Calculated properties

| compound | symmetry | functional | energy of formation [eV per atom] |
|---|---|---|---|
| SrAg₂Zn₁₀ | Fmmm | r²SCAN | -0.10 |